{"compound": "In15Ga9Te12As2Se10", "space_group": "Cm", "system": "close pair", "method": "DFT (LDA)", "remark": "doubtful: it includes the strain energy of another functional's geometry", "interaction energy of the pair (negative for attraction) [eV]": -0.182}
{"compound": "Co3PdNi2", "space_group": "P4/mmm", "system": "(101) surface, 7.3 Å film", "method": "DFT-PBEsol", "net moment [μB/atom]": 1.19}
{"compound": "Co5La2B4", "space_group": "Fmmm, no. 69", "system": "Ru-for-Co substitution (site 1 of 3), 1 in 15", "method": "DFT-PBEsol", "density of states within about 0.4 eV of the Fermi level [states/eV per atom]": 0.417}
{"compound": "Mo8W", "space_group": "I4/mmm, no. 139", "system": "neutral missing Mo atom (next to 8 Mo), 27-atom cell, W-rich", "method": "DFT-HSE06", "remark": "doubtful: it includes the strain energy of another functional's geometry", "defect formation energy [eV]": 3.79}
{"compound": "Zr3RuLi2", "space_group": "P4/mmm", "method": "DFT-PBEsol", "density of states within about 0.4 eV of the Fermi level [states/eV per atom]": 0.986, "shear modulus (Hill average) [GPa]": 32.89, "Young's modulus (Hill average) [GPa]": 87.16, "elastic constant C11 [GPa]": 131.5, "elastic constant C12 [GPa]": 81.65, "elastic constant C13 [GPa]": 65.51}
{"compound": "Nb3B2", "space_group": "P4/mbm, no. 127", "system": "Sc-for-Nb substitution (6-fold site), 1 in 18", "method": "DFT-r2SCAN", "lattice constant a [Å]": 6.222, "lattice constant c [Å]": 3.298, "mean distance from the doped site to its 6 nearest neighbours [Å]": 2.509, "change in volume per atom [%]": 0.627}
{"compound": "HgTl2Se2", "space_group": "P21/c, no. 14", "system": "neutral missing Se atom, 30-atom cell, from the pure elements", "method": "DFT (LDA)", "remark": "doubtful: it includes the strain energy of another functional's geometry", "defect formation energy [eV]": 1.26}
{"compound": "Ga5IrHf", "space_group": "P4/mmm, no. 123", "system": "neutral Ga antisite on the Ir site, 28-atom cell", "method": "DFT-r2SCAN", "mean outward shift of the defect site's first shell of neighbours [Å]": 0.034, "largest shift of a host atom [Å]": 0.036}
{"compound": "Al8YCa3", "space_group": "P3m1, no. 156", "system": "Sc-for-Ca substitution (next to 12 Al and 4 Ca), 1 in 9", "method": "DFT-PBEsol", "substitution energy [eV]": -0.19}
{"compound": "K2CoF2Br2", "space_group": "C2/m", "method": "MS-PBEl", "largest spin moment on one atom [μB]": 2.668}
{"compound": "ZnIr5Ta4", "space_group": "P4/mmm, no. 123", "system": "(110) surface plane, 8.1 Å film", "method": "DFT-HSE06", "calculated band gap [eV]": 0.00}
{"compound": "NbV3O10", "space_group": "Pm", "method": "r2SCAN+rVV10", "hole mass (harmonic mean over directions) [m_e]": 2.839}
{"compound": "Pb7STe6", "space_group": "P-1, no. 2", "system": "neutral missing Pb atom (site 2 of 4), 28-atom cell, from the pure elements", "method": "MACE-MPA-0 (machine-learned potential)", "defect formation energy [eV]": 1.44}
{"compound": "CsNa2Bi", "space_group": "Pmmn", "system": "neutral Na vacancy, 32-atom cell, from the pure elements", "method": "r2SCAN+SOC", "remark": "doubtful: it includes the strain energy of another functional's geometry", "defect formation energy [eV]": 0.87}
{"compound": "AgH3NBr", "space_group": "P21/m, no. 11", "system": "(010) surface plane, 11.8 Å film", "method": "DFT-HSE06", "calculated band gap [eV]": 3.71}
{"compound": "ZrMoGe", "space_group": "Pnma", "system": "(010) surface, 3.5 Å film", "method": "TM", "remark": "doubtful: it includes the strain energy of another functional's geometry", "surface energy [J/m2]": 2.47}